Calculated properties

formula & space group & theory & shear modulus (Hill average) [GPa] & Young's modulus (Hill average) [GPa] & elastic constant C11 [GPa] & elastic constant C12 [GPa] & elastic constant C13 [GPa] & elastic constant C33 [GPa] \\
\hline
Hf$_2$FeIr$_2$CoGa$_2$ & P$\bar{4}$m2 & SevenNet-0 (machine-learned potential) & 15.29 & 44.71 & 228.9 & 168.0 & 192.1 & 201.1 \\